amorphous Ta2O5 with 4.7 OH/nm², butanethiol adsorbed, supercell area of 1.27 nm² by r2SCAN+rVV10 (remark: one patch of a glass that a learned potential made; the slab has a lower form) → shortest S–Ta distance between the molecule and the surface (S in the molecule, Ta in the surface) 2.76 angstrom, net Bader charge on the adsorbed molecule 0.12 e